Computed values

bare Co(0001) slab, surface Co atom (bonded to 9 Co, and to S of the adsorbate; 0.1 Å above the adsorbate-free surface's top heavy atom; one of 2 alike) beside intact adsorbed BuSH, coverage 1.19 × 10¹⁴ cm⁻²
functional: r2SCAN ΔSCF on r2SCAN+rVV10 geometries
remark: its lab check passed, but had no case like this; at best metastable, as a reacted form is lower; about the mean of a spin-split line
Co 2p3/2 relative binding energy (substrate line set to zero): -0.10 eV
initial-state part of BE(Co 2p3/2) − BE(substrate Co 2p3/2): -0.19 eV
final-state contribution to the Co 2p3/2 core-level shift relative to the substrate peak: 0.09 eV